[r2SCAN] Ca3In2Ga (Cmmm): formation energy = -0.54 eV per atom